Within r²SCAN, an O atom (bonded to 2 In and 1 Zn; 3.17 Å from the defect) at an O vacancy holding one H (charge +1; as H on metal; the missing O was bonded to 1 In, 1 Ga and 2 Zn; nearest metals Zn at 1.9 Å, Zn at 1.9 Å, In at 2.3 Å, Ga at 2.9 Å and Ga at 3.6 Å) in amorphous In-Ga-Zn oxide (In:Ga:Zn = 1:1:2) (remark: not checked against measurements; a learned potential made the glass; without the cell's charged background, about 0.2 eV higher per unit of positive charge; with the core hole its sign may differ) is found to have an initial-state ΔBE(O 1s) vs. the O mean in the defect-free film of -0.14 eV and an initial-state contribution to the O 1s binding energy shift, referenced to the same atom with no defect present of 0.26 eV.
Within r²SCAN, the H interstitial paired with Mg incorporated on the Si sublattice in 4H-SiC (P6_3mc) (4H polytype, charge 0, C1 but nearly Cs symmetry, atom: the defect's H, with 1 C and 1 Mg as neighbours) (remark: a nearby empty level may soften the modes too much) is found to have a single-atom spring constant k_max along the stiffest direction with all other atoms clamped of 35.7 eV/Å², an intermediate principal value of the onsite force-constant tensor Φ_ii (all other atoms clamped) of 4.40 eV/Å² and an on-site force constant along the softest direction (all other atoms fixed) of 1.58 eV/Å².
Within HSE06-D3(BJ)//r2SCAN+rVV10, the reaction O-[C3H9Si]* + InMe3 → O-InMe2* + [C3H9Si]Me (InMe3 = trimethylindium) at a full inhibitor layer of (dimethylamino)trimethylsilane (bound by SiMe3(NMe2) + H* → SiC3H9* + C2H7N; 2.8 per nm²) on amorphous SiO2 with 4.1×10¹⁴ OH/cm² (1.45 nm² cell) (remark: not checked against measurements; one patch of a glass that a learned potential made; the slab has a lower form) is found to have a ΔE‡ relative to the separated reactants of 1.66 eV, an activation barrier from the adsorbed state of 2.27 eV, a reaction energy before product desorption, relative to the separated reactants of -0.32 eV and an energy of the separated products relative to the separated reactants of -0.12 eV.
CH3N(CH2)CH2CH2N(CH3)CH3 on the Al/Co-terminated (110) surface of CoAl was studied in rev-vdW-DF2, where its Bader charge on the adsorbate (net) equals -0.51 e, its ΔΦ_ads at an area of 0.91 nm² per adsorbate equals -1.57 eV and its highest adsorbate normal-mode frequency (harmonic approximation) equals 3030 cm⁻¹.